At the PET-MAD-S 1.6 (machine-learned potential) level, ordered PtSi0.25Sn0.75 in No. 6 (remark: without LO-TO splitting) shows a highest-frequency Γ mode without LO–TO splitting of 321 cm⁻¹.